DFT results

Cu2GeS3 in Imm2 was studied in r²SCAN, where its wavelength of the dip in reflectivity equals 520 nm and its reflectivity at the dip equals 26 %. CaCoGe2 in Cmcm was studied in r²SCAN, where its wavelength of the dip in reflectivity equals 550 nm and its reflectivity at the dip equals 40 %. DyMo6S8 in R-3 was studied in r²SCAN, where its wavelength of the dip in reflectivity equals 460 nm and its reflectivity at the dip equals 39 %. AsLaNi2Sn in P4/nmm was studied in r²SCAN, where its wavelength of the dip in reflectivity equals 400 nm and its reflectivity at the dip equals 35 %. AgGa4Sn3Sr2 in P-4m2 was studied in r²SCAN, where its wavelength of the dip in reflectivity equals 490 nm and its reflectivity at the dip equals 56 %. Within r²SCAN, HgIn3K in I4mm is found to have a wavelength of the dip in reflectivity of 430 nm and a reflectivity at the dip of 53 %. Within r²SCAN, MgCu5Au6 in Immm is found to have a wavelength of the dip in reflectivity of 420 nm and a reflectivity at the dip of 48 %. AgTc2Ti3 in P4/mmm was studied in r²SCAN, where its wavelength of the dip in reflectivity equals 620 nm and its reflectivity at the dip equals 52 %. BaSrPtAu in P3m1 was studied in r²SCAN, where its wavelength of the dip in reflectivity equals 460 nm and its reflectivity at the dip equals 24 %. Within r²SCAN, Sc3MgZn4 in I4/mmm is found to have a wavelength of the dip in reflectivity of 700 nm and a reflectivity at the dip of 45 %. Within r²SCAN, Cr4ScZr in I-4m2 is found to have a wavelength of the dip in reflectivity of 420 nm and a reflectivity at the dip of 48 %. Within r²SCAN, Ag2In3NiY3 in P-62m is found to have a wavelength of the dip in reflectivity of 420 nm and a reflectivity at the dip of 44 %. Within r²SCAN, Ga12La2Pd in P4/nbm is found to have a wavelength of the dip in reflectivity of 650 nm and a reflectivity at the dip of 57 %. InNi5V in P4/mmm was studied in r²SCAN, where its wavelength of the dip in reflectivity equals 700 nm and its reflectivity at the dip equals 64 %. In2La6RhRu in R-3 was studied in r²SCAN, where its wavelength of the dip in reflectivity equals 430 nm and its reflectivity at the dip equals 45 %. Mg4PdAg3 in P4/mmm was studied in r²SCAN, where its wavelength of the dip in reflectivity equals 560 nm and its reflectivity at the dip equals 68 %. Within r²SCAN, Fe2Ni in P-3m1 is found to have a wavelength of the dip in reflectivity of 410 nm and a reflectivity at the dip of 52 %. Al2NiV in P4/mmm was studied in r²SCAN, where its wavelength of the dip in reflectivity equals 620 nm and its reflectivity at the dip equals 45 %. ordered ScHf0.25Zr0.75N2 in R-3m was studied in r²SCAN, where its wavelength of the dip in reflectivity equals 490 nm and its reflectivity at the dip equals 1 %. RbS2Yb in R-3m was studied in r2SCAN+rVV10, where its wavelength of the dip in reflectivity equals 620 nm and its reflectivity at the dip equals 12 %. Within r²SCAN, CaMgPt2Ge2 in P-3m1 is found to have a wavelength of the dip in reflectivity of 440 nm and a reflectivity at the dip of 36 %. AsCaSb in Cmcm was studied in r2SCAN+rVV10, where its wavelength of the dip in reflectivity equals 410 nm and its reflectivity at the dip equals 39 %. CrIrRu2 in P4/mmm was studied in r²SCAN, where its wavelength of the dip in reflectivity equals 660 nm and its reflectivity at the dip equals 65 %. Ni3Zn5 in Cmmm was studied in r²SCAN, where its wavelength of the dip in reflectivity equals 510 nm and its reflectivity at the dip equals 41 %.